We ran GGA-PBEsol on a neutral Ni-on-S antisite (next to 1 Co and 3 Cr) in CoNiCr4S8 (space group I-4m2) (28-atom cell) (remark: doubtful) and found that its near-Fermi-level density of states (DOS, window half-width ≈ 0.4 eV) is 0.723 states/eV per atom, its spin polarization near EF is 11.78 %, its net spin magnetization integrated over the cell is 11.71 μB and its maximum atom-resolved spin moment is 2.563 μB.
We ran r²SCAN on Cd substituting for Pd (site 2 of 2) in TiPd3 (space group I4/mmm) (1 in 24) and found that its near-Fermi-level density of states (DOS, window half-width ≈ 0.4 eV) is 0.491 states/eV per atom.
When the point defect Sn(Sb) (next to 3 Ag) in Ba2AgAuSb2 (space group P-6m2) (1/8 substitution) is calculated with r²SCAN, the near-Fermi-level density of states (DOS, window half-width ≈ 0.4 eV) is 0.236 states/eV per atom.
When Ti10Si7 (space group P-31m) is calculated with r²SCAN+D3(BJ)-ATM, the near-Fermi-level density of states (DOS, window half-width ≈ 0.4 eV) is 0.663 states/eV per atom.
When Mn6Ge2P (space group P-62m) is calculated with r²SCAN, the near-Fermi-level density of states (DOS, window half-width ≈ 0.4 eV) is 0.389 states/eV per atom, the spin polarization near EF is -40.18 % and the maximum atom-resolved spin moment is 3.378 μB.
We ran r²SCAN on the point defect S(O) (4-fold site) in La2ScPdO6 (space group C2/m) (1/18 substitution) and found that its near-Fermi-level density of states (DOS, window half-width ≈ 0.4 eV) is 0.253 states/eV per atom.
When the point defect Vac(Cu)⁰ in YCuSi (space group P63/mmc) (supercell size: 24 atoms) is calculated with GGA-PBEsol, the near-Fermi-level density of states (DOS, window half-width ≈ 0.4 eV) is 0.445 states/eV per atom.
When Pd substituting for Au in δ-AuSn (space group P63/mmc) (1 in 16) is calculated with r²SCAN, the near-Fermi-level density of states (DOS, window half-width ≈ 0.4 eV) is 0.325 states/eV per atom.